r²SCAN+rVV10 predicts that the reaction Si-O + NH3 → Si-NH2 + H-O of one molecule with one Si-O bond in amorphous SiO2 network (local geometry of one site selected for a low transition state: Si–O 1.63 Å, Si–O–Si 143°, 4 O nearest neighbours at the attacked Si, 2 Si at the leaving O) (remark: a learned potential made the glass) has a zero-point vibrational energy (ZPVE) correction to the saddle-point energy relative to the free molecule and the gas-free glass of 0.05 eV and a ΔZPE of reaction (vs. free molecule + bare glass) of 0.08 eV.

r²SCAN+rVV10 gives the reaction Si-N + NH3 → Si-NH2 + H-N of one molecule with one Si-N bond in amorphous SiOCN with 11 at.% H (Si40O40N18C10H14 model) (attack at Si bearing 1 O and 3 N, one 1.77 Å bond chosen as representative, leaving N attached to 3 Si with its other bonds 119° and 122° from it) (remark: the glass is a bond-switching model; the highest of 2 saddles) a zero-point vibrational energy (ZPVE) correction to the saddle-point energy relative to the free molecule and the gas-free glass of 0.02 eV.

r²SCAN+rVV10 gives the reaction Si-Si + H2 → Si-H + H-Si of one molecule with one Si-Si bond in hydrogenated amorphous silicon carbide (SiC:H) with 42% H (modelled as Si40C44H60) (at one 2.29 Å bond picked for a low transition state, with the attacked Si bonded to 2 C and 2 Si, and the leaving Si to 1 H, 2 C and 1 Si at angles of 94°, 107° and 116° to the bond) (remark: the glass is a bond-switching model; other bonds change too) a zero-point vibrational energy (ZPVE) correction to the saddle-point energy relative to the free molecule and the gas-free glass of 0.08 eV and a ΔZPE of reaction (vs. free molecule + bare glass) of 0.17 eV.